According to r²SCAN+U, MnCuLiO₄ [Imma] has a distance between the nearest manganese and oxygen atoms of 1.89 Å, a distance between the nearest lithium and oxygen atoms of 1.93 Å and a distance between the nearest copper and oxygen atoms of 1.97 Å. At the r²SCAN level, CrNbTa₄ [P4/mmm] shows a magnetization of 0.081 T and an electron spin polarisation at εF of -18 %.